DFT results

Ti₄InSnC₂ [P6̄m2] by WC → average DOS within approximately ±0.2 eV of the Fermi level 0.382 states/eV per atom
Sc5PtAu4 [P4/mmm] by PET-OMat-S (machine-learned potential) → B0 106 GPa
Ag₂CuGa₂ [I4mm] by r²SCAN+rVV10 → average DOS within approximately ±0.2 eV of the Fermi level 0.288 states/eV per atom
UCo₄Ga [F4̄3m] by DFT-r2SCAN → cell volume per atom 12.8 Å³/atom
LaSH [P6̄m2] by DFT-PBEsol → crystal density 5.412 g/cm3, average distance from each atom to its closest neighbor 2.525 Å, unit-cell parameter a 3.963 Å, c 3.880 Å, mean La-site bond distance (CN = 3) 2.288 Å
SrCa2Te3 [C2/m], C2/m order by MACE-MPA-0 (machine-learned potential) → ΔEf -1.70 eV/atom
Nb₂Co₂Al [Immm] by SevenNet-0 (machine-learned potential) → ΔEf -0.30 eV/atom
Ta₄Mo [R3̄m] by SG4 → lowest zone-center optical phonon frequency (negative if imaginary) 127.8 cm-1
InAl5As4Sb2 [P3m1] by DFT-PBEsol → lowest zone-center optical phonon frequency (negative if imaginary) 27.14 cm-1
O [P41212], at 6 GPa by SCAN+rVV10 → largest on-site spin moment 0.838 μ_B
Ni₅CdP [P4/mmm] by DFT-PBEsol (remark: without LO-TO splitting) → maximum zone-center phonon frequency (no LO-TO splitting) 394 cm-1
RuFeIr₆ [P4/mmm] by DFT-PBEsol → unit-cell parameter a 3.792 Å, c 7.583 Å, crystal density 19.95 g/cm3, average distance from each atom to its closest neighbor 2.675 Å
NbV2Ge2Si4 [Fmm2] by DFT-HSE06 → computed band-gap energy 0.00 eV
Mg2P2O7 [P21/c], on the lattice of Fe2P2O7 by r²SCAN0 → computed band-gap energy 8.42 eV
In₂PSb [P4̄m2], at 3 GPa by DFT-r2SCAN → unit-cell parameter a 5.422 Å, c 3.162 Å, crystal density 6.831 g/cm3, average distance from each atom to its closest neighbor 2.794 Å, shortest In–neighbor distance in the first coordination shell 2.738 Å, distance from In to its farthest first-shell neighbor 3.349 Å
Li2O [Pnma] by r²SCAN-L (remark: doubtful: the differences between the cells may be largely numerical noise or rounding) → effective mass of electrons 0.82 m_e
Ta₂MnSe₄ [C2/m], spins up-up-down by v2-sregTM → computed band-gap energy 0.00 eV
Ti₂TaMoC₃ [P1̄], +1% biaxial strain in the (010) plane, other dimensions held by DFT-PBEsol → average DOS within approximately ±0.4 eV of the Fermi level 0.436 states/eV per atom, strain energy 3.906 meV/atom, half-trace of the in-plane stress tensor (compression negative) 5.293 GPa
Zr2Ti2C3 [C2/m], +4.5% shear strain between [001] and [010] by DFT (LDA) → computed band-gap energy 0.00 eV
In₂O₃ [P6₃mc], at 12 GPa by mBEEF → reflectivity at 589 nm 17.46 %, real part of the complex refractive index at 589 nm 2.320, k at 589 nm 0.469, real part of the complex refractive index at 193 nm 2.000, k at 193 nm 0.816 [observed: In2O3 (cubic, Tl2O3 type, Ia-3) at ambient pressure: refractive index 2.08 (at 589.3 nm)]
Ti₂ZrSe₄Te₂ [P3̄m1] by PBEsol+DMFT → largest paramagnetic-state d-shell local moment at long times 0.085 μ_B, maximum instantaneous local moment of a d shell 1.504 μ_B, quasiparticle mass enhancement 1/Z 1.127
AgGa [Pm-3m] by rev-vdW-DF2 → ΔEf 0.06 eV/atom
SrLiAs [P6₃/mmc] by MACE-MPA-0 (machine-learned potential) → elastic modulus C44 29.99 GPa, Poisson's ratio νH in the Hill approximation 0.209, vL (polycrystal) 4.538 km/s, polycrystalline transverse sound velocity 2.752 km/s, elastic Debye temperature θD 314.4 K
LaSn₂TaO₆ [Fm3̄m] by DFT (LDA) → ΔEf -2.30 eV/atom